First-principles data

When a Zn substitutional on In (Zn_{In}) (site 1 of 4) in In4Ga3As3Sb4 in P1 (1 out of 8) is calculated with r2SCAN+rVV10, the calculated highest occupied to lowest unoccupied eigenvalue gap is 0.000 eV.